Calculated properties

(100) tetragonal Mo2CoNi surface (space group I4/mmm), 3.7 Å film by LDA -> max. atomic spin moment ms 0.000 μ_B
tetragonal KAuC2 (space group P4/mmm) by HSE12 -> theoretical minimum direct energy gap 3.315 eV
Yb4H4Br3Cl (space group I4mm) by r²SCAN -> electron effective mass 0.57 mₑ
Au8In2SnPbSb4 (space group Cmmm) by BEEF-vdW (remark: doubtful: it includes the strain energy of another functional's geometry) -> formation energy -0.04 eV per atom
monoclinic bismuth niobate (space group C2/c) by LDA -> orientationally averaged effective hole mass (harmonic average) 0.697 mₑ
Cd4ZnS4Se (space group Imm2), (010) surface, 6.1 Å film by vdW-DF-C09 -> ionization potential 5.58 eV
tetragonal Ta7W (space group P-4m2) by revTPSS (remark: doubtful: it includes the strain energy of another functional's geometry) -> mixing energy relative to W and Ta in the Pm-3n structure 13.01 meV per atom
Hf3RhCoCuAl3 (space group P-6), neutral Hf vacancy, 27-atom cell, from the pure elements by HSE06 (remark: doubtful: it includes the strain energy of another functional's geometry) -> defect formation enthalpy ΔHf 3.85 eV
rhombohedral Zr2Nb3Fe (space group R-3m) by PET-OMat-S (machine-learned potential) -> incompressibility 146 GPa
monoclinic Ga6Te3Se2S (space group Cm), neutral sulfur antisite on the selenium site (site 1 of 2), 36-atom cell by HSE06+D3(BJ) -> theoretical widest band gap in the vicinity of the Fermi level 1.384 eV, theoretical E_LUMO − E_HOMO 1.384 eV
Nb13Au3 (space group Amm2), neutral Au-on-Nb antisite (site 2 of 7), 32-atom cell by PBEsol -> density of states within about 0.4 eV of the Fermi energy 0.846 states/eV per atom
yttrium iodide, hafnium on the yttrium site in a sheet, 1 in 8 by PBEsol -> total spin magnetic moment of the cell 1 μ_B, max. atomic spin moment ms 0.492 μ_B
(11-20) rhombohedral Mn2AuN surface (space group R-3m), 4.3 Å film by PBEsol+SOC (remark: doubtful) -> theoretical band gap Eg 0.00 eV
monoclinic AsP5 (space group Cm), 2D sheet, 2 layers by rev-vdW-DF2 -> cleaving energy 0.48 J/m²
rhombohedral Sn2Si6C7Ge (space group R3m) by LDA -> density of states within about 0.4 eV of the Fermi energy 0.101 states/eV per atom
RbNaHg2Br6 (space group R-3), (11-20) surface, 7.1 Å film by HSE12s+SOC (remark: doubtful: the cells may differ in a second way, such as a distortion that only some of them made, so their differences needn't come from the stated change) -> theoretical band gap Eg 3.81 eV
tetragonal Ca2Pd3Sb4 (space group I4/mmm), neutral interstitial palladium, 36-atom cell by r²SCAN -> density of states within about 0.4 eV of the Fermi energy 0.363 states/eV per atom
monoclinic Sr3IrO6 (space group P2_1/c), neutral oxygen vacancy (site 1 of 3), 40-atom cell by HSE12 (remark: not the ground state) -> theoretical widest band gap in the vicinity of the Fermi level 0.945 eV, theoretical E_LUMO − E_HOMO 0.945 eV, total spin magnetic moment of the cell 10 μ_B, max. atomic spin moment ms 1.501 μ_B
(100) tetragonal RhNiCu2 surface (space group I-4m2), 3.6 Å film by HSE06 -> magnetization M 0.44 Bohr magnetons per atom
RbH3O2 (space group Cc) by HSE06 -> theoretical widest band gap in the vicinity of the Fermi level 5.962 eV, theoretical E_LUMO − E_HOMO 5.962 eV
monoclinic CaTi2WO8 (space group C2/m) by PBEsol -> average volume per atom 12.0 Å³/atom
rhombohedral chromium aluminum carbide (space group R-3m) by HSE06 -> density of states within about 0.2 eV of the Fermi energy 0.435 states/eV per atom, spin polarisation of the electronic states near the Fermi level 38.13 %, max. atomic spin moment ms 2.154 μ_B
(100) tetragonal YCu2Si2 surface (space group I4/mmm), 3.9 Å film by PBEsol -> work function 4.11 eV
(11-20) trigonal Fe2Co2PtNi surface (space group P-3m1), 8.1 Å film by HSE06 (remark: doubtful: the cells may be in different spin or electronic states, so their differences needn't come from the stated change) -> density of states within about 0.2 eV of the Fermi energy 0.229 states/eV per atom, spin polarisation of the electronic states near the Fermi level 1.88 %